crystal, case, theory, remark, shortest nonbonded distance from adsorbate N to surface F [Å], largest change in N-O bond length on adsorption [Å]
NO on rutile SnO2(110) with a fluorinated surface of 4.7 terminal and 4.7 bridging F per nm², associative (non-dissociative) adsorption at 0.78 nm⁻², r²SCAN+rVV10, "the gap nearly closes, so it's sensitive to the cell and method", 2.26, -0.046